When Li$_2$RhGa [F$\bar{4}$3m, No. 216] (-1.2% biaxial strain in the (001) plane) is calculated with DFT (PBEsol), the lowest optical phonon at the zone centre (negative if imaginary) is 182.0 cm⁻¹.

When RhPt$_5$Al$_4$ [P4/mmm, No. 123] is calculated with MACE-MPA-0 (machine-learned potential), the lowest optical phonon at the zone centre (negative if imaginary) is 36.26 cm⁻¹.

We ran rVV10 on Si$_2$H$_8$NO$_2$P [P2$_1$/c, No. 14] and found that its lowest optical phonon at the zone centre (negative if imaginary) is 37.80 cm⁻¹.

When Ta3VAu2 [P1] is calculated with PET-MAD-S 1.6 (machine-learned potential), the lowest optical phonon at the zone centre (negative if imaginary) is 40.90 cm⁻¹.

We ran HSE06+D3(BJ) on C$_9$H$_5$F$_3$MoO$_3$ [P1, No. 1] (at 2 GPa) and found that its lowest optical phonon at the zone centre (negative if imaginary) is 50.73 cm⁻¹.

We ran SevenNet-0 (machine-learned potential) on AlBiCo2Ta2 [#122] and found that its lowest optical phonon at the zone centre (negative if imaginary) is 53.61 cm⁻¹.

We ran DFT (PBEsol) on CrZn$_{12}$ [Im$\bar{3}$, No. 204] (remark: not the ground state) and found that its lowest optical phonon at the zone centre (negative if imaginary) is 52.01 cm⁻¹.

When Sc$_2$In$_2$As$_3$F$_3$ [C2, No. 5] is calculated with PET-MAD-S 1.6+D3(BJ) (machine-learned potential), the lowest optical phonon at the zone centre (negative if imaginary) is 49.79 cm⁻¹.

We ran PET-OMAD-S (machine-learned potential) on Y3ScGa4 [Im-3m] and found that its lowest optical phonon at the zone centre (negative if imaginary) is 44.72 cm⁻¹.

When Ga$_2$Al$_5$As$_4$Bi$_3$ [R3m, No. 160] is calculated with DFT (PBEsol), the lowest optical phonon at the zone centre (negative if imaginary) is 22.97 cm⁻¹.

When Y$_4$AsN$_2$Se [P2/m, No. 10] is calculated with DFT (PBEsol), the lowest optical phonon at the zone centre (negative if imaginary) is 123.3 cm⁻¹.

When YbB12 [Fm-3m] (on the lattice of PuB12) is calculated with PBEsol+D3(BJ)-ATM, the lowest optical phonon at the zone centre (negative if imaginary) is 50.20 cm⁻¹.